{"formula": "monoclinic Ir2GeSi", "sg": "#4", "case": "+0.75% biaxial strain in the (001) plane", "xc": "PET-MAD-S 1.6 (machine-learned potential)", "energy relative to the unstrained cell [meV/atom]": 1.254, "mean in-plane stress, positive in tension [GPa]": 1.828}
{"formula": "trigonal Cd2BaP2", "sg": "#164", "xc": "PET-MAD-S 1.6 (machine-learned potential)", "elastic constant C44 [GPa]": 27.42, "Poisson's ratio (Hill average)": 0.256, "longitudinal speed of sound in a polycrystal [km/s]": 4.179, "transverse speed of sound in a polycrystal [km/s]": 2.394, "elastic Debye temperature [K]": 268.2}
{"formula": "Ga2TeSe", "case": "2D slab, +2% uniaxial strain in its plane, at right angles to a shortest lattice vector, other dimensions held", "xc": "DFT (PBEsol)", "energy relative to the unstrained cell [meV/atom]": 2.434, "uniaxial stress, positive in tension [N/m]": 1.269}
{"formula": "BaSr2Cr2O7", "sg": "I4/mmm", "xc": "PBE+U", "net magnetic moment [μB per atom]": 0.3}
{"formula": "trigonal TiGe3C4", "sg": "#156", "xc": "GFN1-xTB (tight binding)", "bulk modulus [GPa]": 158}
{"formula": "monoclinic Mo4S3Se2Te3", "sg": "#6", "case": "+1% biaxial strain in the (001) plane", "xc": "DFT-LDA", "hole mass (harmonic mean over directions) [m_e]": 1.111}
{"formula": "cubic AlOsBa2O6", "sg": "#225", "xc": "LAK", "remark": "not the ground state; doubtful: a missing or small moment may come from starting with too little spin, or none", "formation energy [eV per atom]": -2.5}
{"formula": "rhombohedral aluminum oxide (Al2O3)", "sg": "#148", "case": "+1.6% biaxial strain in the (0001) plane, other dimensions held", "xc": "PET-OMat-S+D3(BJ) (machine-learned potential)", "energy relative to the unstrained cell [meV/atom]": 8.021, "mean in-plane stress, positive in tension [GPa]": 8.602}
{"formula": "NbCrSn", "sg": "Ima2", "xc": "DFT (PBE)", "largest spin moment on one atom [μB]": 2.510}
{"formula": "Zn3PBi", "sg": "Pmm2", "case": "+1.6% biaxial strain in the (001) plane", "xc": "DFT (PBE)", "volume [Å³ per atom]": 23}
{"formula": "bismuth(III) selenide (Bi2Se3)", "case": "2D slab", "xc": "HSE06 hybrid DFT", "electron affinity [eV]": 4.8}
{"formula": "CaHgGeSe3", "sg": "P-6", "xc": "HSE06 hybrid DFT", "calculated smallest direct gap [eV]": 1.863}
{"formula": "YSc2N3", "sg": "I4/mmm", "case": "+2.4% biaxial strain in the (001) plane", "xc": "HSEsol", "calculated smallest direct gap [eV]": 1.347}
{"formula": "In6AlSb2As5", "sg": "Cm", "xc": "PET-OMat-S (machine-learned potential)", "elastic Debye temperature [K]": 230.5}
{"formula": "orthorhombic Sn4Pd", "sg": "#68", "xc": "DFT (PBEsol)", "density of states within about 0.2 eV of the Fermi level [states/eV per atom]": 0.330}
{"formula": "WMo3Se8", "sg": "Pmm2", "xc": "r2SCAN+rVV10", "calculated band gap [eV]": 1.0}
{"formula": "gallium(III) phosphide (GaP)", "xc": "revPBE", "mean electron effective mass [electron masses]": 0.32, "experimental value": "electron mass 0.25 m_e (n-type, cyclotron mass, B along [100], pulsed-field cyclotron resonance)"}
{"formula": "trigonal Hg3S2Se", "sg": "#156", "xc": "MACE-MPA-0 (machine-learned potential)", "bulk modulus [GPa]": 44}
{"formula": "trigonal HgCdSe2", "sg": "#156", "xc": "DFT (PBE)", "lowest optical phonon at the zone centre (negative if imaginary) [cm⁻¹]": 27.85}
{"formula": "orthorhombic NiCo2VSi2", "sg": "#26", "case": "+2.4% biaxial strain in the (001) plane", "xc": "DFT (PBE)", "longest distance from Co to its first shell of neighbours [Å]": 2.320, "strain normal to the (001) plane [%]": -3.027}
{"formula": "tetragonal HZO (HfZrO4)", "sg": "#115", "case": "+3% uniaxial strain along [110]", "xc": "DFT (PBEsol)", "calculated smallest direct gap [eV]": 4.014}
{"formula": "trigonal AlGaScN3", "sg": "#156", "case": "on the lattice of ScInAlN3", "xc": "DFT (PBE)", "mean distance to the nearest neighbour [Å]": 2.195, "mean distance from the Ga site to its 6 nearest neighbours [Å]": 2.231}
{"formula": "trigonal Bi2AlIn", "sg": "#156", "xc": "PBE+D3(BJ)", "formation energy [eV per atom]": 0.1}
{"formula": "epsilon-nickel nitride", "case": "+2% biaxial strain in the (0001) plane", "xc": "PET-OMat-S (machine-learned potential)", "volume [Å³ per atom]": 10}